formula & system & method & remark & shift in N 1s binding energy from that of N bonded to 2 C and Zr in tris(dimethylamido)cyclopentadienylzirconium vapour [eV] \\
\hline
α-cristobalite SiO2(101) with 4.9 single silanols per nm² & N atom (in C9H17N2Zr; bonded to 2 C and Zr; accepting an H bond from O; one of 2 alike) of the adsorbed product of the step O-H* + ZrCp(NMe2)3 → O-Zr(C5H5)(NMe2)2* + HNMe2, coverage 0.61 per nm² & PBEsol ΔSCF on r2SCAN+rVV10 geometries & not checked against measurements; the product may have lower forms & 0.52 \\